Computed values

crystal & case & method & remark & result \\
\hline
gaseous MoOCl(OMe)⁺ & doublet, cation of: chloro(methoxo)oxomolybdenum & ωB97X-D3(BJ) & - & Hirshfeld spin population ρ$_{spin}$(Cl) 0.03; sum of Hirshfeld atomic spin populations over the methoxo ligand 0.04 \\
gaseous MoOCl(NEt2)⁻ & doublet, anion of: chloro(diethylamido)oxomolybdenum & ωB97X-D3(BJ) & - & Hirshfeld spin population ρ$_{spin}$(Cl) 0.06; Hirshfeld spin population on the NEt2 ligand 0.06 \\
gaseous MoOCl(OH)⁺ & doublet, cation of: chloro(hydroxo)oxomolybdenum & ωB97X-D3(BJ) & - & Hirshfeld spin population ρ$_{spin}$(Cl) 0.04; spin population (Hirshfeld) of the hydroxido ligand 0.04 \\
gaseous MoO2MeCl⁺ & doublet, rearranged, cation of: chloro(methyl)dioxomolybdenum & ωB97X-D3(BJ) & - & Hirshfeld spin population ρ$_{spin}$(Cl) 0.03 \\
gaseous MoOCl(NEt2) & name: chloro(diethylamido)oxomolybdenum & ωB97X-D3(BJ) & a ground state's spin is unsure & Hirshfeld spin population ρ$_{spin}$(Cl) 0.09; Hirshfeld spin population on the NEt2 ligand 0.15 \\
gaseous SiHClBr & name: bromochlorosilyl radical & ωB97X-D3(BJ) & - & Hirshfeld spin population ρ$_{spin}$(Cl) 0.10; Hirshfeld spin population ρ$_{spin}$(Br) 0.12 \\
gaseous MoO2Cl(OiPr)⁻ & doublet, anion of: chloro(isopropoxo)dioxomolybdenum & ωB97X-D3(BJ) & - & Hirshfeld spin population ρ$_{spin}$(Cl) 0.07; Hirshfeld spin population of the OiPr group 0.09 \\
gaseous SiFClBr2⁺ & doublet, cation of: dibromochlorofluorosilane & ωB97X-D3(BJ) & - & Hirshfeld spin population ρ$_{spin}$(Cl) 0.00; Hirshfeld spin population on each Br atom 0.50 \\